Calculated properties

GFN1-xTB (tight binding) run on wurtzite InN (space group P63mc), +1.5% biaxial strain in the (0001) plane finished: energy difference ΔE with respect to the unstrained lattice = 3.200 meV atom⁻¹, avg. in-plane stress (+ = tension) = 1.938 GPa
PBEsol run on YScAlN3 (space group P3m1, trigonal), -3% (0001) biaxial strain, out-of-plane dimension fixed finished: energy difference ΔE with respect to the unstrained lattice = 34.56 meV atom⁻¹, avg. in-plane stress (+ = tension) = -17.17 GPa
r2SCAN run on Na2PtH4 (space group I4/mmm, tetragonal), +2% (001) biaxial strain finished: energy difference ΔE with respect to the unstrained lattice = 1.915 meV atom⁻¹, avg. in-plane stress (+ = tension) = 1.146 GPa
PET-OMat-S (machine-learned potential) run on rutile germanium(IV) oxide, +1% (001) biaxial strain finished: energy difference ΔE with respect to the unstrained lattice = 1.773 meV atom⁻¹, avg. in-plane stress (+ = tension) = 2.810 GPa
PBE+D3(BJ) run on BN (space group F-43m), -2% uniaxial strain along [110] finished: energy difference ΔE with respect to the unstrained lattice = 7.082 meV atom⁻¹, uniaxial stress σ (positive in tension) = -19.29 GPa
optB86b-vdW run on Na3OCl (space group Pm-3m), +0.5% biaxial strain in the (001) plane finished: energy difference ΔE with respect to the unstrained lattice = 0.186 meV atom⁻¹, avg. in-plane stress (+ = tension) = 0.422 GPa
PET-OMat-S (machine-learned potential) run on ordered Sc0.5Al0.5N (space group P4/nmm, tetragonal), +2.4% (001) biaxial strain, out-of-plane dimension fixed finished: energy difference ΔE with respect to the unstrained lattice = 15.47 meV atom⁻¹, avg. in-plane stress (+ = tension) = 9.476 GPa
LAK run on zinc-blende aluminium arsenide, +0.75% axial strain in the [111] direction finished: energy difference ΔE with respect to the unstrained lattice = 0.585 meV atom⁻¹, uniaxial stress σ (positive in tension) = 1.077 GPa
PBEsol run on CsBr2F (space group P4/mmm, tetragonal), +3% (001) biaxial strain finished: energy difference ΔE with respect to the unstrained lattice = 4.898 meV atom⁻¹, avg. in-plane stress (+ = tension) = 0.771 GPa
PET-OMAD-S (machine-learned potential) run on ω-titanium, -0.5% axial strain in the [1-100] direction finished: energy difference ΔE with respect to the unstrained lattice = 0.231 meV atom⁻¹, uniaxial stress σ (positive in tension) = -0.849 GPa
PBE run on rhombohedral tetraaluminium tricarbide, +1% (0001) biaxial strain finished: energy difference ΔE with respect to the unstrained lattice = 2.934 meV atom⁻¹, avg. in-plane stress (+ = tension) = 3.996 GPa
EAM (force field) run on hexagonal close-packed rhenium, +1.2% (0001) biaxial strain finished: energy difference ΔE with respect to the unstrained lattice = 9.715 meV atom⁻¹, avg. in-plane stress (+ = tension) = 8.695 GPa
PET-OMAD-S (machine-learned potential) run on cubic cadmium monosulfide (space group F-43m, cubic), +1.2% (001) biaxial strain finished: energy difference ΔE with respect to the unstrained lattice = 0.953 meV atom⁻¹, avg. in-plane stress (+ = tension) = 0.520 GPa
PBE run on Hf2Ge (space group I4/mcm), +1.2% biaxial strain in the (001) plane finished: energy difference ΔE with respect to the unstrained lattice = 4.990 meV atom⁻¹, avg. in-plane stress (+ = tension) = 3.349 GPa
MEAM (force field) run on hcp yttrium, +1.5% (11-20) biaxial strain, out-of-plane dimension fixed finished: energy difference ΔE with respect to the unstrained lattice = 4.708 meV atom⁻¹, avg. in-plane stress (+ = tension) = 1.471 GPa
SevenNet-l3i5 (machine-learned potential) run on 3C-carborundum, +3% (110) biaxial strain, out-of-plane dimension fixed finished: energy difference ΔE with respect to the unstrained lattice = 27.95 meV atom⁻¹, avg. in-plane stress (+ = tension) = 13.60 GPa